Simulation summary

compound; system; theory; remark; average Co-C bonding distance, added atoms to substrate atoms [Å]; average Si-C bonding distance, added atoms to substrate atoms [Å]
fluorite CoSi2(110) with one adsorbed C atom per cell; 120 Å² surface cell; r²SCAN; the bare face reconstructs in this cell; 1.91; 1.81